the CaF$_{2}$(111)/tetragonal BaTiO$_{3}$(100) interface was studied in r2SCAN+rVV10, where its ideal work of separation (W$_{sep}$) equals 0.806 J/m^2, its closest atomic contact across the interface equals 2.01 angstrom and its interface dipole potential step ΔV equals -0.675 eV.
Within r2SCAN+rVV10, R-3 ZnGeO3(0001) on R-3m Ge4As2Te7(0001) is found to have an ideal work of separation (W$_{sep}$) of 0.576 J/m^2, a closest atomic contact across the interface of 2.77 angstrom and an interface dipole potential step ΔV of 0.863 eV.
Within r2SCAN+rVV10, the Ag(111)/PoO$_{2}$(111) interface (remark: this method failed a lab check: work of separation) is found to have an ideal work of separation (W$_{sep}$) of 0.765 J/m^2.
Within r2SCAN+rVV10, the Ca$_{3}$VN$_{3}$(001)/RbLuO$_{2}$(10$\bar{1}$1) interface is found to have an ideal work of separation (W$_{sep}$) of 0.807 J/m^2, a closest atomic contact across the interface of 2.32 angstrom and an interface dipole potential step ΔV of 3.70 eV.